DFT results

Q: What does HSEsol give for ZnCo2Ba2 (space group R-3m)?
A: The net spin moment is 0.77 Bohr magnetons per atom.

Q: What does AM05+SOC give for L12 TiCo3 (space group Pm-3m) (+1.5% biaxial strain in the (001) plane, other dimensions held)?
A: The net spin moment is 0.68 Bohr magnetons per atom.

Task: estimate the PBEsol+SOC result for AlFe8 (space group I4/mmm).
Answer: net spin moment 1.98 Bohr magnetons per atom

Q: What does LDA give for Cr2Ge2STe3 (space group R3m)?
A: The net spin moment is 1.00 Bohr magnetons per atom.

Task: estimate the HISS result for RhNbSb (space group F-43m).
Answer: net spin moment 0.33 Bohr magnetons per atom

Q: What does MS-PBEl give for Au4Cr (space group C2/m)?
A: The net spin moment is 0.00 Bohr magnetons per atom.

Task: estimate the r2SCAN result for MnVZr2 (space group R-3m).
Answer: net spin moment 0.78 Bohr magnetons per atom

Q: What does BEEF-vdW give for FeVO3 (space group R3c)?
A: The net spin moment is 1.02 Bohr magnetons per atom.
In experiments on FeVO3 (phase not stated), the saturation moment per atom is 0.03 μB (4.2 K, at 11 kG, weak net moment, vibrating coil magnetometer).

Task: estimate the HSE06+D3(BJ) result for CuC4N2H4Cl2 (space group C2/m) (under an applied pressure of 1.5 GPa).
Answer: net spin moment 0.08 Bohr magnetons per atom

Task: estimate the PBEsol+SOC result for FePd2Cu (space group P4/mmm) (-1.5% uniaxial strain along [001]).
Answer: net spin moment 0.89 Bohr magnetons per atom

Task: estimate the LDA result for NiCuNbMg (space group F-43m) (same cell size and shape as MgNbIrNi).
Answer: net spin moment 0.00 Bohr magnetons per atom

Task: estimate the PBEsol+SOC result for Pt6MoTi (space group P4/mmm).
Answer: net spin moment 0.21 Bohr magnetons per atom

Q: What does r2SCAN+rVV10 give for NiAuO2 (space group R-3m)?
A: The net spin moment is 0.25 Bohr magnetons per atom.

Task: estimate the PBEsol+SOC result for FeNi6Sb (space group Cmmm).
Answer: net spin moment 0.51 Bohr magnetons per atom

Q: What does PBEsol+SOC give for Co2Mo (space group Fd-3m)?
A: The net spin moment is 0.61 Bohr magnetons per atom.

Task: estimate the HSE06 result for L12 CoNi3.
Answer: net spin moment 1.08 Bohr magnetons per atom
In experiments on CoNi3 (Fm-3m), the saturation moment per atom is 0.9 μB (extrapolated to 0 K and infinite field, magnetic induction).